## aqueous oxidation of the Si-P bond of Si(OH)3-PH2 (a cluster model of phosphorus-doped silicon) by peracetic acid, 3 extra explicit H2O, [etchant] = 1 M, multistep oxidation pathway
ωB97M-V/SMD//B3LYP-D4 results
remark: this method missed its lab check; in ωB97M-V/SMD it lies below a neighboring minimum, so is no barrier from that side
Gibbs free energy at 25 °C of the 3rd activated complex (Si-P bond scission plus 4 hydrogen transfers) minus that of the isolated reactants: -297.7 kJ/mol

## α-alumina [R-3c, #167], Pt dopant on an Al site, charge +2, spin 1/2, about C1 symmetry, nucleus: O with 3 Al at 1.92 to 2.11 Å and 1 Pt at 1.95 Å, 1.95 Å from the atom with the most spin
HSE results
PAW-sphere p spin population of the atom: 0.031 electrons